Task: estimate the r2SCAN+D3(BJ) result for the (11-20) surface of CdHgZnTe3 (space group P3m1) (9.0 Å film) (remark: doubtful: it includes the strain energy of another functional's geometry).
Answer: E$_{surf}$ 0.31 J/m2

Task: estimate the OFR2 result for the (110) surface of Au$_{4}$Ag$_{4}$Sn (space group #139) (18.9 Å thin film) (remark: doubtful: it includes the strain energy of another functional's geometry).
Answer: E$_{surf}$ 1.16 J/m2

Task: estimate the CHGNet 0.3.0 (machine-learned potential) result for the (100) surface of LaFe$_{2}$AlO$_{6}$ (space group #44) (11.1 Å thin film).
Answer: E$_{surf}$ 0.73 J/m2

Task: estimate the DFT (PBEsol) result for the (11-20) surface of CoCuSn2 (space group P-6m2) (6.0 Å film).
Answer: E$_{surf}$ 1.29 J/m2

Task: estimate the HSE06 hybrid DFT result for the (110) surface of SrZrO$_{3}$ (space group #15) (11.1 Å thin film).
Answer: E$_{surf}$ 1.57 J/m2

Task: estimate the HISS result for the (001) surface of Au$_{2}$Ag$_{8}$In (space group #12) (12.5 Å thin film) (remark: doubtful: it includes the strain energy of another functional's geometry).
Answer: E$_{surf}$ 1.06 J/m2

Q: What does DFT (PBEsol) give for the (100) surface of Rh3Ga (space group I4/mmm) (7.7 Å film)?
A: The E$_{surf}$ is 2.34 J/m2.

Task: estimate the HSE06 hybrid DFT result for the (100) surface of CsRbBi$_{2}$S$_{4}$ (space group #5) (7.8 Å thin film) (remark: doubtful: it includes the strain energy of another functional's geometry).
Answer: E$_{surf}$ 0.16 J/m2